| Formula | Space group | Functional | Result |
|---|---|---|---|
| ordered BaZr0.75Ti0.25O3 | P4/mmm, No. 123 | r2SCAN | effective mass of electrons 0.82 m₀ |
| NaClO2·3H2O | P-1, No. 2 | r²SCAN+rVV10 | B/G 2.14; longitudinal elastic wave velocity (vl) 4.00 km s⁻¹; transverse elastic wave velocity vt 2.15 km s⁻¹; average sound speed v_avg 2.40 km s⁻¹; Debye temperature 332 K; κph,min 1.0 W/(m K) |
| In3O3N | R-3m | r2SCAN | density of states effective mass for electrons 0.16 m₀; electron effective density of states (Nc) at 300 K 1.6e+18 per cm³; energy separation to the next conduction band 2.72 eV; effective mass of holes 2.0 m₀; hole DOS effective mass 3.4 m₀; NV (300 K) 1.6e+20 per cm³ |
| YScMgIn | F-43m, No. 216 | r2SCAN | Y 4d PDOS per atom integrated over occupied states 2.5; occupied Y 4d band center relative to the Fermi level -1.65 eV; Sc 3d PDOS per atom integrated over occupied states 1.8; occupied Sc 3d band center relative to the Fermi level -1.17 eV; In 5s PDOS per atom integrated over occupied states 1.2; occupied In 5s band center relative to the Fermi level -5.97 eV |
| Ca2MnNi3Ge4 | P-4m2, No. 115 | r2SCAN | principal component of the electric field gradient at the calcium site 1.05 ×10²¹ V/m²; EFG asymmetry parameter η at the Ca site 0.36; abs(CQ) for Ca 1.03 MHz; highest Ca NQR frequency 0.218 MHz; principal component of the electric field gradient at the manganese site -0.80 ×10²¹ V/m²; EFG asymmetry parameter η at the Mn site 0.85 |
| Sm2BiO2 | I4/mmm, No. 139 | r2SCAN | Drude plasma frequency 4.54 eV; √⟨v_F²⟩ 11.5 ×10⁵ m/s; ρ0 × λ 27.5 ×10⁻¹⁶ Ω m²; plasma frequency along the direction where it is lowest 0.23 eV; ωp,max 5.56 eV; figure of merit ρλ along the optimal transport axis 18.3 ×10⁻¹⁶ Ω m² |
| Ca6Pt2N | P21/c, No. 14 | r2SCAN | volume per atom 25.7 Å3/atom |
| Ti2Nb4Al3C3 | C2/c, No. 15 | r2SCAN | average Bader charge of Ti 1.43 e; average Bader charge of Nb 1.07 e; average Bader charge of Al -0.48 e; average Bader charge of C -1.90 e |
| NbIr8 | I4/mmm, No. 139 | r2SCAN | reflectivity for light of wavelength 450 nm 69 %; reflectivity for light of wavelength 550 nm 65 %; reflectivity for light of wavelength 633 nm 66 %; reflectivity for light of wavelength 650 nm 66 % |
| Sr4GeN4 | C2/c | r2SCAN | crystallographic density Dx 4.87 g/cc |
| La3Ir2Sn4 | C2/m, No. 12 | r2SCAN | nearest-neighbour bond length d(Ir–Sn) 2.66 Å; nearest-neighbour bond length d(La–Ir) 3.12 Å; nearest-neighbour bond length d(La–Sn) 3.29 Å |
| C18H10Ca2CuO14 | P-1, No. 2 | r²SCAN+rVV10 | 11 component of the elastic stiffness tensor in Voigt notation 32.8 GPa; 12 component of the elastic stiffness tensor in Voigt notation 16.6 GPa; 13 component of the elastic stiffness tensor in Voigt notation 11.8 GPa; 22 component of the elastic stiffness tensor in Voigt notation 109 GPa; 23 component of the elastic stiffness tensor in Voigt notation 18.2 GPa; 33 component of the elastic stiffness tensor in Voigt notation 78.8 GPa |
| gold difluoride (AuF2) | Cmce, No. 64 | r²SCAN+rVV10 | B/G 3.53; longitudinal elastic wave velocity (vl) 2.85 km s⁻¹; transverse elastic wave velocity vt 1.29 km s⁻¹; average sound speed v_avg 1.46 km s⁻¹; Debye temperature 177 K; κph,min 0.50 W/(m K) |
| Ca4IrAg | C2/c, No. 15 | r2SCAN | imaginary part of the dielectric constant due to interband transitions at 0.5 eV 60; imaginary part of the dielectric constant due to interband transitions at 0.75 eV 45; imaginary part of the dielectric constant due to interband transitions at 1 eV 31; imaginary part of the dielectric constant due to interband transitions at 1.25 eV 24; imaginary part of the dielectric constant due to interband transitions at 1.5 eV 17; imaginary part of the dielectric constant due to interband transitions at 2 eV 9.8 |
| Hf2MoCo | Fm-3m | r2SCAN | nearest-neighbour bond length d(Hf–Co) 2.80 Å; nearest-neighbour bond length d(Hf–Mo) 2.80 Å |
| CaLaC | C2/m | r2SCAN | nearest-neighbour C–C distance 1.35 Å; nearest-neighbour bond length d(La–C) 2.44 Å; nearest-neighbour Ca–Ca distance 3.87 Å |
| Sn2Sb | I4/mmm, No. 139 | r²SCAN+rVV10 | reflectivity for light of wavelength 450 nm 85 %; reflectivity for light of wavelength 550 nm 82 %; reflectivity for light of wavelength 633 nm 79 %; reflectivity for light of wavelength 650 nm 78 % |
| Sr2Pt3Sn | R-3m | r2SCAN | unscreened Drude plasma energy 5.11 eV; smallest principal Drude plasma energy ħω_p 4.13 eV; ħω of the lowest plasmon 11.66 eV; plasmonic quality factor −ε1/ε2 at 633 nm 0.71; fraction of incident sunlight absorbed by an opaque specimen 34 %; visible light transmission (VLT) through a 10 nm film 36 % |
| Y2Pd4AlGe3 | P-4m2 | r2SCAN | Drude plasma frequency 4.78 eV; √⟨v_F²⟩ 5.67 ×10⁵ m/s; ρ0 × λ 12.9 ×10⁻¹⁶ Ω m²; plasma frequency along the direction where it is lowest 3.96 eV; ωp,max 5.14 eV; figure of merit ρλ along the optimal transport axis 11.1 ×10⁻¹⁶ Ω m² |
| Pd2Pt3Au | C2/m, No. 12 | r2SCAN | reflectivity for light of wavelength 450 nm 67 %; reflectivity for light of wavelength 550 nm 72 %; reflectivity for light of wavelength 633 nm 75 %; reflectivity for light of wavelength 650 nm 76 % |
| Ag2Au2Zn3 | C2/m, No. 12 | r2SCAN | unscreened Drude plasma energy 7.84 eV; smallest principal Drude plasma energy ħω_p 7.52 eV; plasmonic quality factor −ε1/ε2 at 633 nm 1.4; fraction of incident sunlight absorbed by an opaque specimen 18 %; visible light transmission (VLT) through a 10 nm film 28 %; width of the energy range where the principal components of Re ε differ in sign 0.00 eV |
| CsTlZnF4 | P21/m, No. 11 | r²SCAN shifted to the HSE06 gap | principal index of refraction at λ = 589 nm with vibration direction 4° from c 1.66; refractive index at 589 nm for light polarized almost perpendicular to the bc plane 1.69; index of refraction for b-polarized light (589 nm) 1.71 |
| Cs2NaMo3F12 | R-3m, No. 166 | r²SCAN+U shifted to the HSE06 gap | ordinary refractive index at 589 nm 1.54; refractive index for 589 nm light polarised parallel to the c-axis 1.57 |
| Ni3Rh8 | C2/m, No. 12 | r2SCAN | calculated band gap Eg 0.00 eV |
| C16H30CrO4P2 | P-1 | r²SCAN+rVV10 | P 3p PDOS per atom integrated over occupied states 2.6; DOS-weighted average of E − E_VBM over occupied P 3p states -3.92 eV; O 2p PDOS per atom integrated over occupied states 4.5; DOS-weighted average of E − E_VBM over occupied O 2p states -6.44 eV |
| LaAg3Al | I4mm, No. 107 | r2SCAN | ρ × λ (worst axis) 14.3 ×10⁻¹⁶ Ω m² |
| Y7AgS5 | Cmcm | r2SCAN | orbital-resolved DOS at EF for Ag 4d (eV⁻¹ per Ag atom) 0.083; orbital-resolved DOS at EF for Y 4d (eV⁻¹ per Y atom) 0.79; orbital-resolved DOS at EF for S 3p (eV⁻¹ per S atom) 0.074 |
| Ag5AuSe3 | P-1 | r2SCAN | average Bader charge of Ag 0.32 e; average Bader charge of Au -0.05 e; average Bader charge of Se -0.52 e |
| Ca2(AsO4)Cl | Pbcm, No. 57 | r²SCAN shifted to the HSE06 gap | refractive index along the a axis at 589 nm 1.77; index of refraction for b-polarized light (589 nm) 1.74; refractive index for 589 nm light polarised parallel to the c-axis 1.77 |
| C6H8Cl2N2Pd | P2/c, No. 13 | r²SCAN+rVV10 shifted to the HSE06 gap | principal index of refraction at λ = 589 nm with vibration direction 9° from c 1.66; refractive index at 589 nm for light polarized almost perpendicular to the bc plane 1.93; index of refraction for b-polarized light (589 nm) 1.94 |
| V3MoRh4 | Pmma, No. 51 | r2SCAN | average Bader charge of V 1.06 e; average Bader charge of Mo 0.56 e; average Bader charge of Rh -0.94 e |
| GdIrCl6 | C2, No. 5 | r²SCAN+rVV10 | unsigned on-site spin magnetic moment (Gd, w/ SOC) 6.91 μB; total spin magnetization with SOC 6.97 μB per formula unit |